PBEsol predicts that ordered In₀.₅Al₁.₅O₃ (space group R3) has an elastic modulus C13 of 111.8 GPa, an elastic modulus C33 of 354.8 GPa, an elastic modulus C44 of 105.1 GPa, a Voigt-Reuss-Hill Poisson ratio ν_VRH of 0.269, a speed of sound (longitudinal, polycrystalline) of 8.502 km s⁻¹ and a S-wave velocity of the polycrystalline material of 4.777 km s⁻¹.

SevenNet-l3i5 (machine-learned potential) predicts that Ba₂O₆PbRu (space group P4/mmm) has a lowest ω_opt(Γ) (< 0 if imaginary) of -98.30 1/cm.